V6Si5(110) surface in Ibam, orthorhombic, outermost layer Si, subsurface Si and Si / r2SCAN meta-GGA / work function 4.89 eV
ScZr2N3 in P-3m1, (0001) surface, ending in Sc over N / r2SCAN meta-GGA / work function 4.41 eV
Y6P5Se(10-1) surface in C2/m, monoclinic, outermost layer Y6P5Se, subsurface Y6P5Se / r2SCAN meta-GGA / work function 3.36 eV
Y3NiPt2Zn3 in P-62m, (10-10) surface, ending in Zn over YNiZn / r2SCAN meta-GGA / work function 3.81 eV
Ti6NbZn5 in Cmmm, (001) surface, ending in 3 Ti over NbZn2 / r2SCAN meta-GGA / work function 3.76 eV
hexagonal nickel antimonide(0001) surface, outermost layer Ni, subsurface Sb / r2SCAN meta-GGA / work function 4.41 eV
TiP-type ZrAs in P63/mmc, (10-11) surface, ending in Zr over As / r2SCAN meta-GGA / work function 3.19 eV
HoV6Sn6(10-10) surface in P6/mmm, hexagonal, outermost layer 2 Sn, subsurface 4 V / r2SCAN meta-GGA / work function 4.26 eV
Ni7Si8 in P2/m, (100) surface, ending in Ni over Si / r2SCAN meta-GGA / work function 4.75 eV
CaNiGa4(112) surface in Cmcm, orthorhombic, outermost layer Ga, subsurface Ni / r2SCAN meta-GGA / work function 3.99 eV
SmCo2In(100) surface in Pmma, orthorhombic, outermost layer Co, subsurface SmCoIn / r2SCAN meta-GGA / work function 4.00 eV
CaCuIn2 in Cmcm, (001) surface, ending in In over In / r2SCAN meta-GGA / work function 4.09 eV
CaIr3Si7(10-11) surface in R-3c, rhombohedral, outermost layer IrSi, subsurface Ca / r2SCAN meta-GGA / work function 3.96 eV
YNiAl4(010) surface in Cmcm, orthorhombic, outermost layer 2 Al, subsurface Al / r2SCAN meta-GGA / work function 4.11 eV
Mn2Co4GaSi(10-11) surface in R-3m, rhombohedral, outermost layer half a layer of Ga, subsurface Co / r2SCAN meta-GGA / work function 4.37 eV
Sr3CaIrO6(02-21) surface in R-3c, rhombohedral, outermost layer O (out of SrCaO2), subsurface O, Sr, Ir, Sr and O / r2SCAN meta-GGA / work function 3.35 eV
AuSn in Pnma, (100) surface, ending in Au over Sn / r2SCAN meta-GGA / work function 4.39 eV
FeGe (iron germanide) in C2/m, monoclinic, (100) surface, outermost layer Ge, subsurface 2 Fe / r2SCAN meta-GGA / work function 4.55 eV
YGe(001) surface in I4_1/amd, tetragonal, outermost layer Y, subsurface Ge / r2SCAN meta-GGA / work function 2.55 eV
Ag3BiSe4(110) surface in C2/m, monoclinic, outermost layer half a layer of Ag, subsurface 2 Se / r2SCAN meta-GGA / work function 5.33 eV
MnTe2 (manganese ditelluride) in Pnnm, orthorhombic, (010) surface, outermost layer Te, subsurface Mn / r2SCAN meta-GGA / work function 4.41 eV
Ag2Ni2AsO6(010) surface in C2/m, monoclinic, outermost layer AgNiO2, subsurface AsO2 / r2SCAN meta-GGA / work function 4.87 eV
DyCr2Si2 in I4/mmm, (101) surface, ending in Cr over Si / r2SCAN meta-GGA / work function 4.11 eV
Cu7Ag(010) surface in Pmmm, orthorhombic, outermost layer Cu3Ag, subsurface 4 Cu / r2SCAN meta-GGA / work function 4.45 eV
Zr8N5(001) surface in P-4m2, tetragonal, outermost layer Zr, subsurface 2 N / r2SCAN meta-GGA / work function 2.35 eV
HfFe4Al8(101) surface in I4/mmm, tetragonal, outermost layer Al, subsurface Fe2Al2 / r2SCAN meta-GGA / work function 4.26 eV
Nb2Zn3Al(01-12) surface in R-3m, rhombohedral, outermost layer 2 Zn, subsurface Nb / r2SCAN meta-GGA / work function 4.51 eV
Y2CuGa2(100) surface in C2/m, monoclinic, outermost layer Cu, subsurface Y / r2SCAN meta-GGA / work function 3.28 eV
MnCo3Ga2 in P-3m1, (0001) surface, ending in half a plane of Co over Ga and Co / r2SCAN meta-GGA / work function 4.57 eV
La3Mn4Sn4(100) surface in Immm, orthorhombic, outermost layer La3Mn4Sn4, subsurface La3Mn4Sn4 / r2SCAN meta-GGA / work function 3.75 eV
NbBe2 in Fd-3m, (111) surface, ending in Nb over Be / r2SCAN meta-GGA / work function 3.59 eV
AuSnAs(110) surface in C2, monoclinic, outermost layer half a layer of Sn, subsurface As / r2SCAN+rVV10 / work function 4.60 eV